PBE predicts that a (100)-cut slab of WMg (approximately 12 Å thick, with Zn on the outermost Mg sites) has a calculated energy band gap of 0.00 eV. PBE gives Bi2Cu2BaO8 in R-3, No. 148 (remark: doubtful: it includes the strain energy of another functional's geometry) a formation energy from the elements of -0.87 eV/atom.